formula & space group & functional & result \\
\hline
NbMnFe4 & P63mc & SevenNet-0 (machine-learned potential) & C$_{44}$ 50.37 GPa; isotropic Poisson ratio (VRH) 0.330; polycrystalline longitudinal sound velocity 5.117 km s⁻¹; speed of sound (shear waves, polycrystal) 2.579 km s⁻¹; elastic Debye temperature θ$_{D}$ 371.6 K \\
Ni2HgSi & P4/mmm & PET-OMat-S (machine-learned potential) & C$_{44}$ 35.12 GPa; isotropic Poisson ratio (VRH) 0.365; polycrystalline longitudinal sound velocity 4.161 km s⁻¹; speed of sound (shear waves, polycrystal) 1.917 km s⁻¹; elastic Debye temperature θ$_{D}$ 270.1 K \\
trigonal Cd$_{4}$Hg$_{2}$SeTe$_{5}$ & P3m1 & Stillinger-Weber (force field) & C$_{44}$ 17.23 GPa \\
trigonal In$_{2}$GaSbAs$_{2}$ & P3m1 & DFT (PBE) & C$_{44}$ 22.74 GPa; isotropic Poisson ratio (VRH) 0.271; Vickers hardness H$_{V}$ from an empirical formula 3.757 GPa; polycrystalline longitudinal sound velocity 3.869 km s⁻¹; speed of sound (shear waves, polycrystal) 2.167 km s⁻¹; elastic Debye temperature θ$_{D}$ 231.6 K \\